DFT results

DFT (r2SCAN) gives CuBaLiAs2 (space group I-4m2, #119) an E_form of -0.82 eV per atom.